Simulation summary

HSE06 + SOC run on rhombohedral aluminum fluoride, p-type carriers (remark: The holes are so heavy that they may hop rather than move in bands, which the calculation assumes) finished: Seebeck coefficient at 300 K (doping 1e+18 per cm³) = 808 μV/K, Seebeck coefficient at 300 K (doping 1e+19 per cm³) = 609 μV/K, Seebeck coefficient at 300 K (doping 1e+20 per cm³) = 413 μV/K, Seebeck coefficient at 300 K (doping 1e+21 per cm³) = 230 μV/K
r2SCAN run on orthorhombic AlGaO3 (Pna2_1), at 600 K finished: frequency below which heat is carried in 100 nm grains (50%) = 83 cm-1, frequency below which heat is carried in 100 nm grains (90%) = 480 cm-1
r2SCAN and r2SCAN+rVV10 run on orthorhombic AlYTe3 (Ama2) finished: electronic permittivity = 6.66, ionic permittivity = 3.67, refractive index = 2.58, birefringence = 0.392, reflectance below the gap = 0.195, electronic polarisability = 28.2 Å³ per formula unit
r2SCAN run on alpha-Ta3Ge, at 600 K finished: cubic forces at classical thermal displacements percent of harmonic = 17, four phonon percent of heat carrying phonons scattering = 7, tunnelling percent of conductivity = 7
r2SCAN+U and HSE06 run on Ca2TaVO6 (P-1) finished: static dielectric constant = 23.7
r2SCAN+rVV10 run on Ba4In2Se2S5 (P4/mbm) finished: rms displacement along one axis at 298 K (Ba) = 0.109 Å, rms displacement along one axis at 298 K (In) = 0.106 Å, rms displacement along one axis at 298 K (Se) = 0.121 Å, rms displacement along one axis at 298 K (S) = 0.111 Å
r2SCAN+rVV10 run on 1T-tantalum carbosulfide finished: percent change of axes for 1 percent of volume (a) = 0.12, percent change of axes for 1 percent of volume (c) = 0.75
r2SCAN+rVV10 run on Ni2P2Se3S3 (P1), at 600 K finished: lattice thermal conductivity within one 100 nm grain (a) = 3.2 W/(m K), lattice thermal conductivity within one 100 nm grain (b) = 3.1 W/(m K), lattice thermal conductivity within one 100 nm grain (c) = 0.73 W/(m K)
r2SCAN run on rock-salt NaCl (Fm-3m), at 300 K finished: median free path (heat carriers) = 12 nm, median speed (heat carriers) = 2.4 km/s, median lifetime (heat carriers) = 4.6 ps
r2SCAN + SOC run on orthorhombic AlAgTeS (I2_12_12_1), p-type carriers finished: highest power factor over relaxation time (with a coefficient of at least 100 microvolt per K, 300 K) = 17 ×10¹⁰ W/(m K² s)
PBEsol + SOC run on hexagonal IrRuMg4Ge2 (P-6m2) finished: superconducting temperature at other mu star (0.10) = 2.4 K, superconducting temperature at other mu star (0.16) = 0.91 K
r2SCAN + SOC run on costibite (cobalt antimony sulfide) (remark: The undoped crystal's own electrons and holes change the coefficient by 10 μV/K or more up to 10²⁰ per cm³ at 300 K, up to 10²⁰ at 600 K and up to 10²⁰ at 900 K, and the second set's often at heavier doping and lower temperature too. Those values, of which some even have their sign reversed, hang on the overlap, and on giving electrons and holes the same relaxation time. r2SCAN can close a real gap. HSE06 gives these bands a gap of 0.58 eV) finished: undoped Seebeck coefficient with scattering by density of states (300 K) = 54 μV/K, undoped Seebeck coefficient with scattering by density of states (600 K) = 51 μV/K, undoped Seebeck coefficient with scattering by density of states (900 K) = 47 μV/K
r2SCAN run on monoclinic ZnSeO4·H2O (C2/c) (remark: without LO-TO splitting) finished: highest zone-center phonon frequency = 3294 cm⁻¹
r2SCAN + SOC run on Ba3InRhO6 (R-3c), holes finished: Seebeck coefficient at 600 K (doping 1e+18 per cm³) = 788 μV/K, Seebeck coefficient at 600 K (doping 1e+19 per cm³) = 589 μV/K, Seebeck coefficient at 600 K (doping 1e+20 per cm³) = 391 μV/K, Seebeck coefficient at 600 K (doping 1e+21 per cm³) = 190 μV/K
r2SCAN+U run on Rb2MnU3O11 (R-3c), at 600 K finished: cubic forces at classical thermal displacements percent of harmonic = 20, four phonon percent of heat carrying phonons scattering = 15, tunnelling percent of conductivity = 36
r2SCAN + SOC run on orthorhombic SnAg2SrS4 (I222) (remark: The undoped crystal's own electrons and holes change the coefficient by 10 μV/K or more up to 10¹⁸ per cm³ at 600 K and up to 10¹⁹ at 900 K, and the second set's often at heavier doping and lower temperature too. Those values hang on the gap, and on giving electrons and holes the same relaxation time. r2SCAN usually makes a gap too narrow. HSE06 gives these bands a gap of 1.11 eV) finished: undoped Seebeck coefficient with scattering by density of states (300 K) = -475 μV/K, undoped Seebeck coefficient with scattering by density of states (600 K) = -256 μV/K, undoped Seebeck coefficient with scattering by density of states (900 K) = -170 μV/K
r2SCAN+U run on monoclinic VNiO4 (C2/m) finished: rms displacement along one axis at 298 K (Ni) = 0.063 Å, rms displacement along one axis at 298 K (V) = 0.066 Å, rms displacement along one axis at 298 K (O) = 0.089 Å
r2SCAN run on monoclinic Ta2Sr3O8 (C2/c) finished: isochoric specific heat at 298 K = 0.339 J/(g K)
r2SCAN run on microcline (AlKSi3O8) finished: strongest infrared line = 1041 cm-1, strongest infrared line's intensity = 1800 km/mol, total infrared intensity = 8790 km/mol, highest polar longitudinal frequency = 1206 cm-1
r2SCAN run on monoclinic Sr2CuAs2O8 (C2/m) finished: rms displacement along one axis at 0 K (Sr) = 0.043 Å, rms displacement along one axis at 0 K (Cu) = 0.042 Å, rms displacement along one axis at 0 K (As) = 0.038 Å, rms displacement along one axis at 0 K (O) = 0.064 Å
r2SCAN + SOC run on orthorhombic Mo2Sr3N6 (Imm2) (remark: The undoped crystal's own electrons and holes change the coefficient by 10 μV/K or more up to 10¹⁸ per cm³ at 900 K, and the second set's often at heavier doping and lower temperature too. Those values hang on the gap, and on giving electrons and holes the same relaxation time. r2SCAN usually makes a gap too narrow. HSE06 gives these bands a gap of 2.00 eV) finished: undoped conductivity over relaxation time (900 K) = 0.0022 ×10¹⁸ per Ω m s
r2SCAN+U run on langasite TaFe3Ba3Si2O14 finished: rms displacement at 298 K (Ba, c) = 0.090 Å, rms displacement at 298 K (Ba, perpendicular to c) = 0.089 Å, rms displacement at 298 K (Fe, c) = 0.076 Å, rms displacement at 298 K (Fe, perpendicular to c) = 0.081 Å, rms displacement at 298 K (Ta, c) = 0.069 Å, rms displacement at 298 K (Ta, perpendicular to c) = 0.081 Å
r2SCAN+U run on monoclinic PtNiSr2O6 (Cm) (remark: has imaginary modes) finished: most imaginary phonon frequency = -58 cm-1
r2SCAN run on α-PtNa2O3 (C2/c) finished: highest phonon frequency = 606 cm-1, highest longitudinal phonon frequency at gamma = 606 cm-1, mean phonon frequency = 340 cm-1, Debye temperature of the mean phonon frequency = 652 K, widest phonon gap = 61 cm-1, zero point energy = 63.2 meV/atom